Computed values

## amorphous SiO₂ with 4.1 OH/nm², reaction O-H* + O-Zr(C5H5)(NMe2)2* → (O)2Zr(C5H5)(NMe2)* + HNMe2 (later ligand exchange; following O-H* + ZrCp(NMe2)3 → O-Zr(C5H5)(NMe2)2* + HNMe2; the grafted Zr is bonded to one O of the surface), 1.45 nm² cell
RPBE//r2SCAN+rVV10 results
remark: r2SCAN+rVV10 missed its lab check on barriers; one patch of a glass that a learned potential made
activation barrier: 0.50 eV
reverse barrier (from the adsorbed products): 0.52 eV
overall barrier (largest rise from any state to a later one, desorption included): 0.50 eV

## hexagonal La2O3 (P-3m1), Al on La's site, net spin 1 μB at charge +1 and 0 μB at charge 0
HSE results
remark: such values missed their lab check
effective phonon energy (charge +1, along the +1/0 configuration coordinate): 22 meV
relaxation energy (charge 0, from the geometry of charge +1): 1.18 eV
Huang Rhys factor (charge 0, from the geometry of charge +1): 40
effective phonon energy (charge 0, along the +1/0 configuration coordinate): 25 meV
emission width at 0 K (electron capture at charge +1): 0.47 eV

## amorphous 1:3:6 indium-gallium-zinc oxide, Zn atom (bonded to 3 O and 1 H; to 4 O without the defect; 2.15 Å from the defect) at an O vacancy holding two H (charge +2; as one H on metal and a hydroxyl; the missing O was bonded to 1 In, 1 Ga and 2 Zn; nearest metals Ga at 1.9 Å, Zn at 2.0 Å, Zn at 2.2 Å, In at 3.1 Å and Ga at 3.5 Å)
r²SCAN results
remark: not checked against measurements; a learned potential made the glass; without the cell's charged background, about 0.2 eV higher per unit of positive charge; with the core hole its sign may differ
initial-state Zn 1s binding-energy shift (relative to its element's mean in the defect-free film): 0.73 eV
initial-state Zn 1s binding-energy shift (relative to the same atom without the defect): 1.10 eV

## second intermediate in the aqueous cleavage of the Si-Si bond of SiH2(SiH3)-SiH3 (a cluster model of silicon) by OH⁻, 3 further explicit waters, etchant at 1 mol/L, associative path; at this point: with the bond broken and a new group on the center
ωB97M-V/SMD//B3LYP-D4 results
intrinsic atomic orbital charge on the central Si: 0.84 e
intrinsic atomic orbital charge on the leaving Si: -0.21 e
Si-O Wiberg bond order (new bond): 0.75

## the gas-phase dissociative electron attachment e⁻ + CH2ClI → CHClI⁻ + H
PBE0-D3(BJ)//ωB97X-D3(BJ) results
remark: not checked against measurements
thermochemical threshold energy at 0 K: 2.39 eV

## amorphous Al₂O₃ with 7.2 OH/nm², reaction [C4H10O3P]* + Mo(PhEt)2 → [C4H10O3P]Mo(PhEt)* + PhEt (Mo(PhEt)2 = bis(ethylbenzene)molybdenum) at a full inhibitor layer of butylphosphonic acid (bound by BuPO3H2 + OH* → PC4H10O3* + H2O; 5.4 per nm²), 1.11 nm² cell
optB88-vdW//r2SCAN+rVV10 results
remark: not checked against measurements; crowded by its periodic images; from a constrained structure, not a true saddle; one patch of a glass that a learned potential made; the constraint may raise the top; the reference layer relaxed to a lower form; the slab has a lower form
activation barrier (from the adsorbed state): 3.97 eV

## interstitial H near the interface of SiO2 on 4H-SiC(1-100), 0.1 Å into the 4H-SiC from interface 1, bonded to 1 O at charge +1, bonded to 1 O at charge -1, Fermi level at the VBM of 4H-SiC, against H2 molecules
HSE results
remark: one site in one model; the H stays a proton, with its electrons on the stack's own atoms; its depth differs with its charge; not checked against measurements
formation energy (charge -1): 3.35 eV

## freestanding (112)-oriented tetragonal ZrO₂ (P42/nmc) thin film with a thickness of 8 cation layers, indexed on a 3.6 × 3.6 × 5.2 Å cell, with 1 × (3 O replaced by 2 N) on each face per 37 Å² cell
r2SCAN+rVV10 results
remark: not checked against measurements; it may have no barrier to the lower form; only metastable
mean bond length in cation layer 1 (counted from the face with the higher vacuum level): 2.074 Å
mean bond length in cation layer 2 (counted from the face with the higher vacuum level): 2.163 Å
mean bond length in cation layer 3 (counted from the face with the higher vacuum level): 2.185 Å
mean bond length in cation layer 4 (counted from the face with the higher vacuum level): 2.131 Å
mean bond length in cation layer 5 (counted from the face with the higher vacuum level): 2.160 Å
mean bond length in cation layer 6 (counted from the face with the higher vacuum level): 2.145 Å

## InAs (F-43m) at a substitutional Ge doping level of 6.6×10²⁰ cm⁻³ (As-site dopant fraction x = 3.7%), periodic array of neutral dopants, at the undoped r2SCAN+rVV10 lattice, no spin-orbit coupling
TASK on r2SCAN geometries results
remark: not checked against measurements
Fermi level below the valence band edge (undoped host with as many holes in jellium): 0.209 eV

## 4H-SiC(0001), with one H on each top Si atom, reaction Si-H* + MoOCl4 → Si-Cl* + MoHOCl3, 0.98 nm² cell, gas at 10 Pa
transition-state theory on HSE06-D3(BJ)//r2SCAN+rVV10 results
remark: r2SCAN+rVV10 missed its lab check on sticking probabilities; on the hexagonally stacked one of this polytype's two terraces; with estimated vibrations
log10 of the reverse rate constant in s⁻¹ (250 °C): -9.0
log10 of the reaction probability per collision (250 °C): -16.0

## NiSi (Pnma), F trapped at a vacancy of Si
r²SCAN results
remark: not checked against measurements
log10 of the vacancies per host atom needed to trap half of the F (100 °C): -33.3
log10 of the vacancies per host atom needed to trap half of the F (400 °C): -18.6
log10 of the vacancies per host atom needed to trap half of the F (800 °C): -11.7

## Si₂N₂O (Cmc2₁), vacancy-boron pair (VO–BSi), charge +1, atom: B with 3 N at 1.47 to 1.48 Å, part of the defect
r²SCAN results
remark: the vacancy's electrons may be shared out unevenly
Bader charge of B (ground state): 2.22 e

## Al₂Cu (I4/mcm), aluminum on the copper site (AlCu)
r²SCAN results
relaxation volume (192-site supercell): 8.2 Å³
distance from the defect atom to the nearest Cu atom: 2.37 Å
Bader charge of the Al defect atom: 0.21 e

## oxidative addition reaction Ir(Me-amd)(CO)₂(g) + HCl(g) → IrH(Me-amd)Cl(CO)₂(g), Me-amd: N,N'-dimethylacetamidinate
PW6B95-D3(BJ)//ωB97X-D3(BJ) results
remark: the same calculation in ωB97M-V missed its lab check on transition metals' reaction enthalpies; the path may end in a higher isomer of the product
reaction enthalpy at 298 K: -64.5 kJ/mol

## gas-phase ion-pair formation e⁻ + AlBr3(SMe2) → AlBr2(SMe2)⁺ + Br⁻ + e⁻
ωB97M-V//ωB97X-D3(BJ) results
remark: not checked against measurements
thermochemical threshold energy at 0 K: 7.14 eV

## amorphous 1:2:1 indium-gallium-zinc oxide, Ga atom (neighbours O at 1.82, 1.85, 1.86 and 1.86 Å; nearest metal Zn at 2.81 Å; 2.31 Å from the defect) at interstitial H (charge 0; as H on metal; nearest metals Zn at 1.7 Å, Ga at 2.3 Å, Ga at 2.6 Å, Ga at 2.9 Å and Ga at 3.0 Å)
r²SCAN results
remark: a learned potential made the glass; this form is never the stable one in HSE06
net s spin on the atom (in its PAW sphere): -0.003 electrons
net p spin on the atom (in its PAW sphere): -0.006 electrons
net d spin on the atom (in its PAW sphere): 0.002 electrons

## shorted MIM capacitor with a wurtzite Al₀.₆₇Sc₀.₃₃N(0001) dielectric and Al(111) electrodes, 8 cation planes thick, ordered alloy with zigzag chains of the rarer cation, fcc Al strained to fit the film, abrupt single-domain model, with 1/3 H added for each outermost cation at its top interface, at the top electrode
PBEsol on r2SCAN+rVV10 geometries results
remark: the same calculation in r2SCAN+rVV10 missed its lab check; an electrode reconstructed; includes any change in the interface's bonding
change in the electron barrier on polarization switching (pointing away from the electrode minus toward it): 0.13 eV

## the gas-phase ligand exchange Co(acac)2 + AlH3 → CoH(acac) + AlH2(acac), acac: acetylacetonate
ωB97M-V on a saddle from the learned potential OrbMol-v2 results
remark: not checked against measurements; DFT didn't confirm this saddle
transition-state electronic energy relative to the separated reactants (quartet path, step 1 of 2): -96.7 kJ/mol

## Si(100)-(2×1):F with one F on each dimer atom, etch step F2(g) → F (on a further Si) + F (on a further Si and a further Si), with the surface's Si-Si parted (the first reaction of F2 near the Si-Si back bond of (*Si)SiF3; once the site has reacted with 2 F2), 1.18 nm² cell
rev-vdW-DF2//r2SCAN+rVV10 results
remark: not checked against measurements
adsorption energy before reaction (negative if bound): -0.10 eV
reaction energy (from the separated reactants to the product): -5.53 eV

## amorphous Ga-Zn mixed oxide with a molar Ga-to-Zn ratio of 5:1, O atom (bonded to 4 Ga; 3.96 Å from the defect) at an O vacancy holding one H (charge +1; as H on metal; the missing O was bonded to 2 Ga and 1 Zn; nearest metals Ga at 1.9 Å, Ga at 2.0 Å, Ga at 3.2 Å, Ga at 3.3 Å and Zn at 3.5 Å)
HSE06 on r2SCAN geometries results
remark: such values missed their lab check; a learned potential made the glass
quadrupole coupling C_Q of ¹⁷O: -2.80 MHz

## gas-phase dissociation ZrCl4(NHMe2) → ZrCl3(NHMe2) + Cl
PBE0-D3(BJ)//ωB97X-D3(BJ) results
remark: not checked against measurements
bond dissociation energy at 0 K: 4.66 eV

## amorphous 1:3:2 indium-gallium-zinc oxide, O atom (bonded to 1 In, 1 Ga and 1 Zn; 2.95 Å from the defect) (the lower in coupling of 2 such) at an O vacancy holding one H (charge +1; as H on metal; the missing O was bonded to 2 In, 1 Ga and 1 Zn; nearest metals Ga at 1.7 Å, In at 2.1 Å, In at 2.6 Å, Zn at 2.6 Å and Ga at 3.7 Å)
LAK on r2SCAN geometries results
remark: such values missed their lab check; a learned potential made the glass
quadrupole coupling C_Q of ¹⁷O: 4.57 MHz

## monoclinic (P21/c) ZrO2 with Al on 12.5% of the cation sites and Nb on 12.5% of the cation sites, stress-free, one quasi-random Zr24Al4Nb4O64 cell
r²SCAN results
remark: not checked against measurements
computed band gap (counting any defect levels): 3.44 eV

## gas-phase ion-pair formation e⁻ + Mo(NtBu)(NH2)2 → Mo(NH2)2⁻ + NtBu⁺ (rearranged) + e⁻
ωB97M-V//ωB97X-D3(BJ) results
remark: not checked against measurements; the double hybrid and the other functionals disagree; a ground state's spin is unsure
thermochemical threshold energy at 0 K: 9.91 eV